DFT results

NbTeSe, sheet by HSEsol -> computed band gap 0.00 eV
PtS₃Se₃Sn₂ (Cm), under biaxial strain of +2.4% in the (001) plane by DFT-r2SCAN -> computed band gap 0.95 eV
Mg₃P₄Y₂ (P4̄3m) by mBJ -> computed band gap 2.02 eV
Ba₂FeNbO₆ (Amm2), collinear AFM, moments changing sign from one (100) plane to the next by DFT-PBEsol -> computed band gap 0.00 eV
LiMgAuSn (F-43m) by revPBE -> computed band gap 0.00 eV
GaIn₃ (Cmmm), pressure: 3 GPa by DFT-PBEsol -> computed band gap 0.00 eV
MoO₆W, nanosheet, +1.5% in-plane biaxial strain by HSE06@PBE -> computed band gap 3.34 eV
Bi₂SnZn (R3m), [112̄0], [0001] shear strain component = +1.5% by DFT-PBE -> computed band gap 0.00 eV